[DFT (PBEsol)] Li2PdSn2 [P-3m1, No. 164], wavelength: 633, thickness: 10: redness a* less yellowness b* = 2
[DFT (r2SCAN)] NaCaAl4 [F-43m, No. 216]: redness a* less yellowness b* = 4
[DFT (PBEsol)] Li6Au7Al16 [Fm-3m, No. 225], wavelength: 633, thickness: 10: redness a* less yellowness b* = 4
[DFT (r2SCAN)] PbMo2O6 [P4/mmm]: redness a* less yellowness b* = 24
[DFT (r2SCAN)] Mg2Au2Sn [P-3m1, No. 164]: redness a* less yellowness b* = -3
[DFT (PBEsol)] Ni4Zn3Ge5 [P-43m, No. 215], wavelength: 633, thickness: 10: redness a* less yellowness b* = -9